Computed values

PBE+D3(BJ) predicts that NbW3Se8 (Pmm2) (under uniaxial strain of +2.4% in the [100] direction) has a longest distance from Nb to its first shell of neighbours of 2.580 Å and a mean transverse strain of -0.419 %.

r2SCAN predicts that TaNbAsP (Imm2) (-0.75% biaxial strain in the (001) plane) has a longest distance from Nb to its first shell of neighbours of 2.615 Å and a strain normal to the (001) plane of 0.729 %.

PBEsol gives TiNbO4 (Cmmm) (+3% (001) biaxial strain) a longest distance from Nb to its first shell of neighbours of 2.061 Å and a strain normal to the (001) plane of -2.290 %.

LDA gives TaNbO5 (Pmn21) (under uniaxial strain of -0.5% in the [010] direction) a longest distance from Nb to its first shell of neighbours of 2.203 Å and a mean transverse strain of 0.092 %.

r2SCAN gives HfNbTi2Si4 (Pmmm) (external pressure of 2 GPa) a longest distance from Nb to its first shell of neighbours of 2.985 Å and a change in volume of -1.509 %.

PBE+D3(BJ) predicts that Nb2WMoSe8 (Imm2) has a longest distance from Nb to its first shell of neighbours of 2.581 Å.

PBE gives NbV (Cmmm) (+1.2% (010) biaxial strain) a longest distance from Nb to its first shell of neighbours of 3.247 Å and a strain normal to the (010) plane of -1.438 %.

PBE gives Ta3NbO10 (Pmm2) (+2% (100) biaxial strain) a longest distance from Nb to its first shell of neighbours of 2.298 Å and a strain normal to the (100) plane of -0.327 %.

PBE gives Ti2Nb5 (C2/m) (+2% biaxial strain in the (001) plane) a longest distance from Nb to its first shell of neighbours of 3.422 Å and a strain normal to the (001) plane of -2.287 %.

PBEsol gives K2SbNbO6 (Pmm2) (-3% (100) biaxial strain) a longest distance from Nb to its first shell of neighbours of 2.013 Å and a strain normal to the (100) plane of 1.201 %.

PBE gives Nb4AsP3 (C2) (+1% (001) biaxial strain) a longest distance from Nb to its first shell of neighbours of 2.612 Å and a strain normal to the (001) plane of -0.411 %.

PBEsol gives K2TaNbO6 (Amm2) (-1.5% (001) biaxial strain) a longest distance from Nb to its first shell of neighbours of 2.205 Å and a strain normal to the (001) plane of 1.577 %.

PBEsol gives VNbO4 (Cmmm) a longest distance from Nb to its first shell of neighbours of 2.004 Å.

PBEsol gives NbPF (Cmmm) (under uniaxial strain of -2.4% in the [010] direction) a longest distance from Nb to its first shell of neighbours of 2.164 Å and a mean transverse strain of 0.556 %.

r2SCAN predicts that Hf2NbTi5Si8 (Pmm2) (-2.4% (010) biaxial strain) has a longest distance from Nb to its first shell of neighbours of 2.868 Å and a strain normal to the (010) plane of 2.530 %.

PBE+D3(BJ) gives Nb2MoReS8 (Pmm2) a longest distance from Nb to its first shell of neighbours of 2.451 Å.

PBE+D3(BJ) predicts that Ta3Nb3Br16 (Cm) (+1% biaxial strain in the (001) plane) has a longest distance from Nb to its first shell of neighbours of 2.870 Å and a strain normal to the (001) plane of -0.428 %.

PBEsol gives Nb8C3N5 (Amm2) a longest distance from Nb to its first shell of neighbours of 2.256 Å.

PBE predicts that HfNbV2O8 (C2/m) (+2.4% biaxial strain in the (100) plane) has a longest distance from Nb to its first shell of neighbours of 2.026 Å and a strain normal to the (100) plane of -3.047 %.

PBE predicts that R-Nb2O5 (+2% (001) biaxial strain) (remark: doubtful: the pseudopotential, basis or grid may have caused an error) has a longest distance from Nb to its first shell of neighbours of 2.245 Å and a strain normal to the (001) plane of -1.129 %.

r2SCAN predicts that Nb3W3C5 (Cm) (+0.8% (001) biaxial strain) has a longest distance from Nb to its first shell of neighbours of 2.288 Å and a strain normal to the (001) plane of -0.573 %.

PBEsol gives TaNb3N4 (Imm2) (+1.2% biaxial strain in the (001) plane) a longest distance from Nb to its first shell of neighbours of 2.218 Å and a strain normal to the (001) plane of -0.744 %.

PBEsol predicts that NbMoO5 (Amm2) has a longest distance from Nb to its first shell of neighbours of 2.006 Å.

PBE+D3(BJ) predicts that Ta2NbSe2Te4 (Cm) (under uniaxial strain of +1.5% in the [001] direction) has a longest distance from Nb to its first shell of neighbours of 3.168 Å and a mean transverse strain of -0.314 %.